Calculated properties

Formula, Space group, System, Theory, Formation energy [eV]
tetragonal ZrTi2N3, "I4/mmm, no. 139", "neutral H_{i}, pure-element reservoirs, 30-atom supercell", MACE-MPA-0 (machine-learned potential), 1.24